With RPBE//rev-vdW-DF2, we obtain for the elementary step CH3C(CH3)N* + O* → CH3C(CH2)N* + OH* on Mo(111) an energy barrier measured from the isolated adsorbed reactants of 0.53 eV.
Calculations on the elementary step Ir(CH2CHCH2)2* + O* → Ir(CH2CHCH2)* + CH2CH(CH2)O* on Ir(111) with rev-vdW-DF2 (remark: this method missed its lab check; the barrier may be far too high, as the path may not begin at the reactant's lowest pose; only an estimate, as no saddle converged) yield an energy barrier measured from the isolated adsorbed reactants of 1.88 eV.
Calculations on the surface reaction Al(CH3)3I* + TiI3* → Al(CH3)2I* + Ti(CH3)I3* on the Al-terminated γ-TiAl(110) surface with r2SCAN+rVV10//rev-vdW-DF2 (remark: the same calculation in rev-vdW-DF2 missed its lab check; the saddle is only one stage's, and another may be higher; a lower minimum lies just before the saddle; DFT didn't follow the whole path; the slab's lower magnetic state isn't used; a reactant or product has no intact minimum) yield an energy barrier measured from the isolated adsorbed reactants of 0.14 eV.
With r2SCAN+rVV10//rev-vdW-DF2, we obtain for the step N2H4* + O* → NH2NH* + OH* on Ru(0001) with a preadsorbed O coverage of 5.9 nm⁻² (surface cell area 1.02 nm²) (remark: the same calculation in rev-vdW-DF2 missed its lab check on clean surfaces' barriers; a lower minimum lies just before the saddle) an energy barrier measured from the isolated adsorbed reactants of 0.30 eV.
Calculations on the reaction MoCp2* + H* → Mo(Cp)* + CpH* on Mo/Si-terminated tetragonal MoSi2(110) with rev-vdW-DF2 (remark: this method missed its lab check; the saddle is only one stage's, and another may be higher; DFT didn't follow the whole path) yield an energy barrier measured from the isolated adsorbed reactants of 1.41 eV.
Calculations on the elementary step CCH2CH2CH(O)CHC* + O* → CCHCH2CH(O)CHC* + OH* on W(110) with rev-vdW-DF2 (remark: this method missed its lab check) yield an energy barrier measured from the isolated adsorbed reactants of 1.47 eV.
Calculations on the Langmuir–Hinshelwood reaction of Ta(CH3)2NCl2* with H* yielding Ta(CH3)NCl2* and CH4* on N-terminated epsilon-TaN(10-11) with optB88-vdW//rev-vdW-DF2 (remark: the same calculation in rev-vdW-DF2 missed its lab check; a lower path, on which other bonds change too, may exist; a much lower path may exist) yield an energy barrier measured from the isolated adsorbed reactants of 1.88 eV.
With r2SCAN+rVV10//rev-vdW-DF2, we obtain for the reaction Ti(Cp)* + H* → Ti* + CpH* on Si-terminated C49-TiSi2(021) (axes a < c < b) (remark: the same calculation in rev-vdW-DF2 missed its lab check; only an estimate, as no saddle converged) an energy barrier measured from the isolated adsorbed reactants of 2.97 eV.
Calculations on the elementary step Rh(C2H5)Cl2* + H* → RhCl2* + C2H6* on Rh(111) with optB88-vdW//rev-vdW-DF2 (remark: the same calculation in rev-vdW-DF2 missed its lab check) yield an energy barrier measured from the isolated adsorbed reactants of 0.80 eV.
Calculations on the reaction Sc(CH3CH(CH2)CH3)Cl2* + H* → ScCl2* + CH3CH(CH3)CH3* on Al/Sc-terminated Al3Sc(111) with rev-vdW-DF2 (remark: this method missed its lab check; the saddle is only one stage's, and another may be higher; DFT didn't follow the whole path) yield an energy barrier measured from the isolated adsorbed reactants of 0.75 eV.
With RPBE//rev-vdW-DF2, we obtain for the surface reaction SiCl* + H* → HCl* + Si* on the Si-terminated NiSi2(111) surface an energy barrier measured from the isolated adsorbed reactants of 1.28 eV.
Calculations on the reaction AlCl* + H* → Al* + HCl* on Al-terminated RuAl(100) with rev-vdW-DF2 (remark: this method missed its lab check; the path may rise further; only an estimate, as no saddle converged; the top lies below the separated reactants or products) yield an energy barrier measured from the isolated adsorbed reactants of 1.13 eV.
With RPBE//rev-vdW-DF2, we obtain for the reaction CH3CH* + O* → CH3C* + OH* on Cu(111) an energy barrier measured from the isolated adsorbed reactants of 0.92 eV.
Calculations on the conversion of IrCl* + H* to Ir* + HCl* on the Si termination of IrSi(011) (cell axes b < a < c) with RPBE//rev-vdW-DF2 (remark: only an estimate, as no saddle converged) yield an energy barrier measured from the isolated adsorbed reactants of 1.59 eV.
Calculations on the reaction Al(CH3CH(CH2)CH3)3* + Ti(N(CH3)2)2Cl2* → Al(CH3CH(CH2)CH3)3Cl* + Ti(N(CH3)2)2Cl* on Al-terminated Al3Ti(110) with optB88-vdW//rev-vdW-DF2 (remark: the same calculation in rev-vdW-DF2 missed its lab check) yield an energy barrier measured from the isolated adsorbed reactants of 0.41 eV.
With rev-vdW-DF2, we obtain for the conversion of Si2H6* + Cl* into SiH3SiH2* + HCl* on the Si-terminated PtSi(011) slab (bulk cell with b < a < c) (remark: this method missed its lab check; only an estimate, as no saddle converged) an energy barrier measured from the isolated adsorbed reactants of 0.71 eV.